Simulation summary

When the reaction Ru(chd)(CO)3 → Ru(chd)(CO)2* + CO (Ru(chd)(CO)3 = tricarbonyl(1,3-cyclohexadiene)ruthenium) at a full inhibitor layer of acetic acid (bound by AcOH + OH* → C2H3O2* + H2O; 0.7 per nm²) on methylated a-SiO2 representing SiOCH, with surface densities of 2.8 nm⁻² for Si-CH3 and 1.4 nm⁻² for OH (1.45 nm² supercell, gas pressure 10 Pa) is calculated with transition-state theory on optB88-vdW//r2SCAN+rVV10 (remark: not checked against measurements; an unconfirmed saddle; one patch of a glass that a learned potential made; the slab may have a lower form; with estimated vibrations), the Arrhenius activation energy of the reaction from the adsorbed state (250 °C) is 1.44 eV, the log10 of the rate constant of the reaction from the adsorbed state in s⁻¹ (250 °C) is -0.1, the log10 of the reverse rate constant in s⁻¹ (250 °C) is 11.2 and the log10 of the reaction probability per collision (250 °C) is -11.9.
When C on Si's site in Zr2Si (I4/mcm) is calculated with PBEsol (remark: not checked against measurements), the formation energy relative to that of C's most stable site (extreme Zr-rich limit, where a native defect costs no energy) is 0.00 eV, the formation energy relative to that of C's most stable site (extreme Si-rich limit, where a native defect costs no energy) is 2.10 eV and the formation energy relative to that of C's most stable site (chemical potentials midway between their two extremes) is 0.26 eV.
When the gas-phase reaction SnH2(py) → SnH2 + pyridine (py: pyridine) is calculated with r2SCAN-D4//PBE0-D3(BJ) (remark: not checked against measurements), the bond dissociation enthalpy at 298 K is 100.2 kJ/mol.
We ran ωB97X-D3(BJ) on gaseous ReO3(NH2) (name: amidotrioxorhenium) and found that its Hirshfeld charge on the Re atom is 0.89 e, its Hirshfeld charge on each O atom is -0.30 e and its Hirshfeld charge on the amido ligand is 0.01 e.